Simulation summary

Formula; Space group; Method; Result
SmAuSb2; P4/nmm; r²SCAN+rVV10; "unscreened plasma energy of free electrons 4.84 eV; least unscreened plasma energy over polarisations 2.50 eV; lowest plasmon 14.56 eV; sunlight absorbed by an opaque piece 42 %; daylight through a 10 nm film 19 %; width of hyperbolic range 0.04 eV"
Pd2Cu2Ag3; Cmmm; DFT (r2SCAN); "interband ε2 (0.5 eV) 63; interband ε2 (0.75 eV) 26; interband ε2 (1 eV) 18; interband ε2 (1.25 eV) 18; interband ε2 (1.5 eV) 18; interband ε2 (2 eV) 13"
Pd2RhSe4; P-1; DFT (r2SCAN); "nearest neighbours (Pd–Se) 2.49 Å; nearest neighbours (Rh–Se) 2.52 Å"
SrNH; Pnma; hybrid DFT (HSE06); calculated band gap 3.17 eV